{"compound": "tetragonal Ta", "space_group": "P4_2/mnm, No. 136", "system": "bound vacancy–hydrogen pair, the lowest of the inequivalent Ta sites, vacancies in equilibrium, under 1 bar of H2, if no compound forms", "method": "r2SCAN+rVV10 on rescaled r2SCAN geometries", "remark": "not checked against measurements", "log₁₀ c_eq (dissolved H atoms per host atom, T = 100 °C)": -35.6, "log₁₀ c_eq (dissolved H atoms per host atom, T = 400 °C)": -21.4, "log₁₀ c_eq (dissolved H atoms per host atom, T = 800 °C)": -14.7}